Calculated properties

orthorhombic Sr₆TiMnSn₂O₁₄ (Amm2) by PBEsol+DMFT => long-time d-shell moment in the paramagnet (maximum over sites) 2.970 Bohr magnetons, largest equal-time local magnetic moment of any d shell 3.174 Bohr magnetons
rhombohedral Au₄In₂Sb (R3̄m), (101̄1) face, 9.4 Å thin film by PBEsol => calculated band gap 0.00 eV
tetragonal ordered RuGe₀.₂Si₀.₈ (P4/mmm), (110) face, 4.1 Å thin film by r²SCAN => work function Φ 4.72 eV
GeSiN2O (Cc) by PBEsol => E_form -1.14 eV per atom
BaMo3Te3 (P63/m), (0001) surface, 4.6 Å film by r²SCAN => ⟨d_NN⟩ 2.745 Å, film thickness t from the outermost nuclear positions 2.736 Å, minimum interatomic distance 2.462 Å
orthorhombic Ni₆TiSi₂Ge₂ (Amm2) by HSE06 => E_form -0.52 eV per atom
ZrRhAu (I4mm), Cu substituting for Rh, 1 in 9 by HSE06 => electronic density of states near the Fermi level (within about 0.4 eV) 0.361 states/eV per atom
trigonal TiTa₃Co₇Cu (P3m1), substitutional Fe on the Co site (next to 6 Co), sublattice concentration 1/21 by r²SCAN (remark: doubtful) => cell length a 4.747 Å, c-axis lattice parameter 7.903 Å, mean dopant-site bond length (CN = 6) 2.434 Å, per-atom volume change ΔV/V_0 0.192 %
orthorhombic Sn₃Si₆C (Imm2) by LDA (remark: doubtful: it includes the strain energy of another functional's geometry) => E_form 0.36 eV per atom
monoclinic KOsOCl₄ (C2/m), 2D slab, number of layers: 1 by rVV10 => E_form -1.17 eV per atom
monoclinic Hg₆SeTe₅ (Pm), neutral Te vacancy defect (site 2 of 5), calculated in a cell of 24 atoms by HSE06 => calculated widest DOS gap near the Fermi level E_F 0.520 eV, calculated HOMO-LUMO gap 0.520 eV
tetragonal ordered Zn₀.₈Cd₀.₂S₀.₈Se₀.₂ (I4̄) by PBEsol => average electron effective mass 0.14 m_e
triclinic NbReS₄ (P1̄), 2D slab, number of layers: 1 by MVS => conduction band minimum below the vacuum level 6.07 eV
triclinic ordered BeSn₀.₅Si₀.₅SbAs (P1) by PET-MAD-S 1.6 (machine-learned potential) => B_0 62 GPa
Mg3ZnAl (C2/m), (100) surface, 10.4 Å film by rev-vdW-DF2 => electronic density of states near the Fermi level (within about 0.2 eV) 0.338 states/eV per atom
monoclinic FeAsO₄ (C2), neutral As interstitial, calculated in a cell of 24 atoms by DD-RSH-CAM => calculated HOMO-LUMO gap 3.838 eV, net μ_spin per cell 1 Bohr magnetons, max. atomic spin moment m_s 4.220 Bohr magnetons
La2AuZnSi2 (P-6m2), neutral La vacancy, 24-atom cell by TM => electronic density of states near the Fermi level (within about 0.4 eV) 0.522 states/eV per atom
triclinic Si₆CGe₅ (P1), neutral Si vacancy defect (site 2 of 3), 36-atom supercell, referenced to the pure elements by r²SCAN => energy of formation 2.74 eV
tetragonal Sr₂Cu₄GeP₃ (P4̄m2), substitutional As on the P site (4-fold site), sublattice concentration 1/12 by HSE06 => electronic density of states near the Fermi level (within about 0.4 eV) 0.238 states/eV per atom
trigonal HfSnS₂Te₂ (P3m1) by LDA => electronic density of states near the Fermi level (within about 0.4 eV) 0.303 states/eV per atom
GeSiC (I41md), (110) surface, 7.1 Å film by mBEEF => IP 5.59 eV
tetragonal Zr₂NbRh (P4/mmm), (110) face, 4.7 Å thin film by PBEsol => surface energy γ 1.83 J m⁻²
monoclinic TiSnSe₄ (P2/c), 2D slab, thickness of 2 layers by HSE06+D3 => IP 6.27 eV
tetragonal IrGa₄Al (I4/mcm), substitutional Li on the Ga site, sublattice concentration 1/16 by r²SCAN => cell length a 6.426 Å, c-axis lattice parameter 9.638 Å, mean dopant-site bond length (CN = 9) 2.789 Å, per-atom volume change ΔV/V_0 -0.106 %